Calculations on monoclinic La₃P₂Se (C2/m) with HSE06 hybrid DFT yield a density of electronic states g(E) within roughly 0.4 eV on either side of the Fermi level of 0.233 states/eV per atom.